DFT results

* titanium trialuminide (Al3Ti) (space group I4/mmm), random substitution of aluminum by titanium, D022, 6.2 in every 100 lattice sites or 8% of the Al sublattice, spin-polarized start with aligned moments: GGA-PBEsol (remark: relaxed without spin) typical Ti–Ti nearest-neighbor distance 2.82 Å, typical nearest-neighbor distance from Ti to Al 2.70 Å, typical Al–Al nearest-neighbor distance 2.72 Å